DFT results

formula  space group  system  method  remark  result
CoPtCu5  Cm, monoclinic  -  OFR2  -  electronic density of states near the Fermi level (within about 0.4 eV) 0.491 states/eV per atom; spin polarisation of the electronic states near the Fermi level -32.15 %; largest single-site spin moment (m_max) 1.690 Bohr magnetons
In3GaTe2Se2  Pm, monoclinic  -  MACE-MPA-0+D3(BJ) (machine-learned potential)  -  bulk modulus B 24 GPa
Cd5S2SeTe2  Cm  -  MACE-MPA-0 (machine-learned potential)  -  VRH shear modulus G 14.16 GPa; VRH Young's modulus 38.10 GPa; VRH Poisson's ratio 0.345; vL (polycrystal) 3.403 km s⁻¹; polycrystalline transverse sound velocity 1.656 km s⁻¹; Debye characteristic temperature from elastic data 176.6 K
Ru2Co(0001) surface  P-3m1, trigonal  12.6 Å film  HISS  doubtful  electron work function 4.59 eV
4H-germanium  -  Li_Ge defect (site 1 of 2), 1 in 32  rev-vdW-DF2  doubtful: it includes the strain energy of another functional's geometry  substitution energy E_sub 1.03 eV
La2Cu6P3  P31m, trigonal  neutral La_i defect, 33-atom cell, from the pure elements  HSE06 hybrid DFT  doubtful: it includes the strain energy of another functional's geometry  formation energy E_f 4.03 eV
LaRh2B2N  I4/mmm, tetragonal  neutral V_Rh defect, 30-atom cell  r2SCAN meta-GGA  -  electronic density of states near the Fermi level (within about 0.4 eV) 0.238 states/eV per atom
SrCaNiZn  R3m, rhombohedral  -  AM05  -  volume 27.4 Å^3/atom